Holes in Na3OCl [Pm-3m, No. 221] was studied in HSE06 with spin–orbit coupling (remark: The holes are so heavy that they may hop rather than move in bands, which the calculation assumes), where its Seebeck coefficient at 600 K and a carrier concentration of 1e+18 cm⁻³ equals 900 uV/K, its Seebeck coefficient at 600 K and a carrier concentration of 1e+19 cm⁻³ equals 701 uV/K, its Seebeck coefficient at 600 K and a carrier concentration of 1e+20 cm⁻³ equals 503 uV/K and its Seebeck coefficient at 600 K and a carrier concentration of 1e+21 cm⁻³ equals 308 uV/K. Within DFT (r2SCAN), Na2Ca3Si3O10 [C2/c, No. 15] is found to have a specific heat at constant volume at 298 K of 0.775 kJ/(kg K). Within DFT (r2SCAN), LaCu2 [P6/mmm, No. 191] is found to have a mean linear CTE at 300 K of 12.2 10⁻⁶/K, a mean CLTE, 300 K to 1000 K of 12.6 10⁻⁶/K, a coefficient of thermal expansion at 300 K in the full quasiharmonic approximation of 13.1 10⁻⁶/K, an electronic contribution to the CTE of 0.1 10⁻⁶/K, a thermodynamic Gruneisen parameter (300 K) of 1.28 and a thermal pressure coefficient at 300 K of 2.5 MPa/K. Holes in FeOCl-type zirconium nitride iodide was studied in HSE06 with spin–orbit coupling, where its highest power factor normalised by the relaxation time at 300 K with a Seebeck coefficient of magnitude no less than 100 microvolts per K equals 4.5 ×10¹⁰ W/(m K² s). LaYO3 [Ibca] was studied in DFT (r2SCAN), where its ω_max equals 589 cm⁻¹, its highest long-wavelength LO phonon frequency ωLO equals 589 cm⁻¹, its DOS-weighted average phonon frequency ωav equals 283 cm⁻¹, its Debye temperature from the mean phonon frequency equals 543 K, its width of the widest forbidden frequency range between phonon bands equals 33 cm⁻¹ and its zero-point energy equals 52.7 meV atom⁻¹. CsNaSe [P4/nmm] (at 300 K) was studied in r²SCAN+rVV10, where its median phonon mean free path for heat conduction equals 21 nm, its median vg of heat-carrying phonons equals 1.5 km/s and its median heat-carrier lifetime equals 11 ps. Within DFT (r2SCAN), BaSrAl4O8 [Imm2] is found to have a static dielectric constant κ of 9.8. Within HSE06 with spin–orbit coupling, holes in Ba2CaSnSe4 [P2/m, No. 10] is found to have a Seebeck coefficient at 600 K and a carrier concentration of 1e+18 cm⁻³ of 671 uV/K, a Seebeck coefficient at 600 K and a carrier concentration of 1e+19 cm⁻³ of 474 uV/K, a Seebeck coefficient at 600 K and a carrier concentration of 1e+20 cm⁻³ of 286 uV/K and a Seebeck coefficient at 600 K and a carrier concentration of 1e+21 cm⁻³ of 125 uV/K. LaBS3 [Pna21, No. 33] (at 600 K) was studied in DFT (r2SCAN), where its frequency at which the normalised accumulated lattice thermal conductivity reaches 50% equals 41 cm⁻¹ and its frequency at which the normalised accumulated lattice thermal conductivity reaches 90% equals 102 cm⁻¹. Within HSE06 with spin–orbit coupling, holes in YZn3N3 [P63/mmc, No. 194] is found to have a (S²σ/τ)_max at T = 300 K of 9.7 ×10¹⁰ W/(m K² s), a (S²σ/τ)_max at T = 600 K of 23 ×10¹⁰ W/(m K² s) and a (S²σ/τ)_max at T = 900 K of 33 ×10¹⁰ W/(m K² s). Within DFT (r2SCAN), L10 MnPd (at 300 K) is found to have a median phonon mean free path for heat conduction of 14 nm, a median vg of heat-carrying phonons of 2.2 km/s and a median heat-carrier lifetime of 7.0 ps. Within r²SCAN+rVV10, Hg3ZrS2Cl6 [P21/c, No. 14] is found to have a per-axis rms displacement of Hg atoms from equilibrium at 0 K of 0.044 Å, a per-axis rms displacement of Zr atoms from equilibrium at 0 K of 0.042 Å, a per-axis rms displacement of S atoms from equilibrium at 0 K of 0.053 Å and a per-axis rms displacement of Cl atoms from equilibrium at 0 K of 0.066 Å.